First-principles data

orthorhombic PtY7S5 [Cmcm] | r²SCAN | plasma energy ħω_p: 2.78 eV | root mean square (RMS) electron velocity on the Fermi surface: 3.89 ×10⁵ m/s | resistivity–mean free path product (ρλ): 26.8 ×10⁻¹⁶ Ω m² | ωp,min: 2.05 eV | ωp,max: 3.46 eV | figure of merit ρλ along the optimal transport axis: 18.4 ×10⁻¹⁶ Ω m²
tetragonal IrScLa [P4/nmm] | r²SCAN | plasma energy ħω_p: 4.23 eV | root mean square (RMS) electron velocity on the Fermi surface: 3.85 ×10⁵ m/s | resistivity–mean free path product (ρλ): 11.2 ×10⁻¹⁶ Ω m² | ωp,min: 3.78 eV | ωp,max: 5.01 eV | figure of merit ρλ along the optimal transport axis: 8.50 ×10⁻¹⁶ Ω m²
tetragonal Ba5Si2Te [I4/mcm] | r²SCAN | plasma energy ħω_p: 1.34 eV | root mean square (RMS) electron velocity on the Fermi surface: 2.05 ×10⁵ m/s | resistivity–mean free path product (ρλ): 61.3 ×10⁻¹⁶ Ω m² | ωp,min: 1.29 eV | ωp,max: 1.43 eV | figure of merit ρλ along the optimal transport axis: 50.3 ×10⁻¹⁶ Ω m²
tetragonal SnCd2Th [P4/mmm] | r²SCAN | plasma energy ħω_p: 5.10 eV | root mean square (RMS) electron velocity on the Fermi surface: 7.18 ×10⁵ m/s | resistivity–mean free path product (ρλ): 14.3 ×10⁻¹⁶ Ω m² | ωp,min: 4.88 eV | ωp,max: 5.21 eV | figure of merit ρλ along the optimal transport axis: 13.4 ×10⁻¹⁶ Ω m²
trigonal AuPtSc2Ge2 [P3m1] | r²SCAN | plasma energy ħω_p: 3.77 eV | root mean square (RMS) electron velocity on the Fermi surface: 5.88 ×10⁵ m/s | resistivity–mean free path product (ρλ): 21.2 ×10⁻¹⁶ Ω m² | ωp,min: 3.36 eV | ωp,max: 3.97 eV | figure of merit ρλ along the optimal transport axis: 19.3 ×10⁻¹⁶ Ω m²
tetragonal ZnLa5Te4 [I4/m] | r²SCAN+rVV10 | plasma energy ħω_p: 2.07 eV | root mean square (RMS) electron velocity on the Fermi surface: 3.39 ×10⁵ m/s | resistivity–mean free path product (ρλ): 43.0 ×10⁻¹⁶ Ω m² | ωp,min: 1.96 eV | ωp,max: 2.13 eV | figure of merit ρλ along the optimal transport axis: 40.4 ×10⁻¹⁶ Ω m²
BaPd4B [P6/mmm] | r²SCAN | plasma energy ħω_p: 3.26 eV | root mean square (RMS) electron velocity on the Fermi surface: 5.41 ×10⁵ m/s | resistivity–mean free path product (ρλ): 26.7 ×10⁻¹⁶ Ω m² | ωp,min: 3.14 eV | ωp,max: 3.49 eV | figure of merit ρλ along the optimal transport axis: 24.2 ×10⁻¹⁶ Ω m²
MgPd3Pt2 [P21/m] | r²SCAN | plasma energy ħω_p: 4.90 eV | root mean square (RMS) electron velocity on the Fermi surface: 3.98 ×10⁵ m/s | resistivity–mean free path product (ρλ): 9.37 ×10⁻¹⁶ Ω m² | ωp,min: 3.54 eV | ωp,max: 6.28 eV | figure of merit ρλ along the optimal transport axis: 6.15 ×10⁻¹⁶ Ω m²
orthorhombic PdKRbAs [Ama2] | r²SCAN+rVV10 | plasma energy ħω_p: 2.00 eV | root mean square (RMS) electron velocity on the Fermi surface: 3.84 ×10⁵ m/s | resistivity–mean free path product (ρλ): 49.1 ×10⁻¹⁶ Ω m² | ωp,min: 0.42 eV | ωp,max: 3.35 eV | figure of merit ρλ along the optimal transport axis: 17.7 ×10⁻¹⁶ Ω m²
orthorhombic Sn2Rh5Ge [Pbam] | r²SCAN | plasma energy ħω_p: 2.41 eV | root mean square (RMS) electron velocity on the Fermi surface: 2.00 ×10⁵ m/s | resistivity–mean free path product (ρλ): 18.7 ×10⁻¹⁶ Ω m² | ωp,min: 2.05 eV | ωp,max: 2.64 eV | figure of merit ρλ along the optimal transport axis: 16.6 ×10⁻¹⁶ Ω m²
monoclinic InRuLa [C2/m] | r²SCAN | plasma energy ħω_p: 2.84 eV | root mean square (RMS) electron velocity on the Fermi surface: 3.43 ×10⁵ m/s | resistivity–mean free path product (ρλ): 23.7 ×10⁻¹⁶ Ω m² | ωp,min: 1.83 eV | ωp,max: 3.24 eV | figure of merit ρλ along the optimal transport axis: 18.4 ×10⁻¹⁶ Ω m²
orthorhombic RhZr2 [Cmcm] | r²SCAN | plasma energy ħω_p: 4.06 eV | root mean square (RMS) electron velocity on the Fermi surface: 3.96 ×10⁵ m/s | resistivity–mean free path product (ρλ): 12.9 ×10⁻¹⁶ Ω m² | ωp,min: 2.53 eV | ωp,max: 5.08 eV | figure of merit ρλ along the optimal transport axis: 8.48 ×10⁻¹⁶ Ω m²